| crystal | space group | system | method | remark | ΔE_sub [eV] |
|---|---|---|---|---|---|
| TiZr2Pb3O9 | Amm2 | Sb at the Zr position (Sb_Zr), 1 out of 4 | PET-OMAD-S+D3(BJ) (machine-learned potential) | - | 6.3 |
| ZrCoSi2 | Immm | V substituting for Zr (14-fold site), 1 in 8 | HSE06 | - | 2.3 |
| pyrite-type SiN2 | - | Ag at the Si position (Ag_Si), 1 out of 16 | r2SCAN | - | 8.4 |
| TaPd12Sn3 | P4/mmm | Al substituting for Sn (site 2 of 2), 1 in 6 | PBEsol | - | -0.6 |
| AlFeGe | I4mm | As at the Ge position (As_Ge), 1 out of 9 | mBEEF | doubtful: it includes the strain energy of another functional's geometry | 0.4 |
| RhTi3 | Cmcm | Zr at the Ti position (Zr_Ti) (site 1 of 2), 1 out of 24 | BEEF-vdW | doubtful: it includes the strain energy of another functional's geometry | 0.5 |
| A15 IrV3 | Pm-3n | Ni at the Ir position (Ni_Ir), 1 out of 8 | PBEsol | - | 1.4 |
| Sn5Ge7 | P-4m2 | Sb at the Ge position (Sb_Ge) (site 4 of 4), 1 out of 14 | HSE06 | doubtful: it includes the strain energy of another functional's geometry | 0.6 |
| Ba2Nb5O9 | P4/mmm | Lu substituting for Ba, 1 in 4 | r2SCAN+SOC | - | 2.3 |
| NiSi2 | Fm-3m | Ta at the Ni position (Ta_Ni), 1 out of 8 | HSE06 | - | 3.0 |
| orthorhombic TiCaO3 | Pnma | Ba at the Ca position (Ba_Ca), 1 out of 8 | PBEsol | - | 0.9 |
| TiTa2SiC4 | P3m1 | Bi at the Ta position (Bi_Ta) (site 1 of 2), 1 out of 8 | HSE06 | - | 4.6 |
| Hf3Se | Cmcm | Nb at the Hf position (Nb_Hf) (15-fold site), 1 out of 18 | optB88-vdW | doubtful: it includes the strain energy of another functional's geometry | 0.8 |
| sulphotsumoite (Bi3Te2S) | - | Br at the Te position (Br_Te) (6-fold site), 1 out of 12 | r2SCAN+D3(BJ)-ATM | - | -0.3 |
| α-GaAgO2 | R-3m | Ti at the Ag position (Ti_Ag), 1 out of 7 | SCAN+rVV10 | doubtful: it includes the strain energy of another functional's geometry | -0.9 |
| AgCoY2 | P4/mmm | Al at the Co position (Al_Co), 1 out of 8 | r2SCAN | doubtful: it includes the strain energy of another functional's geometry | -0.6 |
| AlCu2BS4 | I-4 | Sn at the Al position (Sn_Al), 1 out of 4 | r2SCAN | - | 3.5 |
| Pt5Co | P-62m | Au at the Pt position (Au_Pt) (next to 2 Co and 10 Pt), 1 out of 30 | PBEsol | - | 0.5 |
| Al5InP4Sb2 | P3m1 | Te at the Sb position (Te_Sb) (next to 1 Al and 3 In), 1 out of 6 | MS-B86bl | doubtful: it includes the strain energy of another functional's geometry | 0.0 |
| Al3P2Sb | I-4m2 | Si substituting for Al (next to 2 P and 2 Sb), 1 in 15 | PBEsol | - | 1.4 |
| infinite-layer SrCuO2 | P4/mmm | Mg substituting for Sr, 1 in 8 | PBEsol | - | 1.8 |
| Ti2HfScSb2 | I4mm | Ta at the Ti position (Ta_Ti), 1 out of 10 | PBEsol | - | 0.5 |
| Sn4AuNi2 | R-3m | Zn at the Au position (Zn_Au), 1 out of 4 | PBEsol | doubtful | 0.4 |
| MgSrBa2O | P4/mmm | Ca at the Ba position (Ca_Ba), 1 out of 12 | BLYP | doubtful: it includes the strain energy of another functional's geometry | 0.0 |
| Ba4O3 | P-43m | Sr at the Ba position (Sr_Ba), 1 out of 16 | HSE06 | - | 0.0 |
| MnFe5PtPd | Amm2 | Au substituting for Pd, 1 in 4 | r2SCAN | - | 0.5 |
| anticotunnite Mg2Si | - | As at the Si position (As_Si), 1 out of 16 | PET-OMAD-S (machine-learned potential) | - | -1.2 |
| Ga2AlSb3 | Pmm2 | Sn substituting for Ga (site 2 of 3), 1 in 8 | PBEsol+D3(BJ) | doubtful: it includes the strain energy of another functional's geometry | 0.8 |
| NbTe4 | C2/c | Cd at the Nb position (Cd_Nb), 1 out of 6 | HSE06 | doubtful: it includes the strain energy of another functional's geometry | 2.6 |
| InCu3BaS4 | Ama2 | Al at the In position (Al_In), 1 out of 4 | PET-MAD-S 1.6 (machine-learned potential) | - | -1.4 |
| bridgmanite (MgSiO3) | Pnma | Pt at the Mg position (Pt_Mg), 1 out of 8 | HSE06 | - | 9.0 |
| ZnS | P3m1 | Na at the Zn position (Na_Zn) (site 2 of 8), 1 out of 24 | PET-OMat-S+D3(BJ) (machine-learned potential) | - | 0.7 |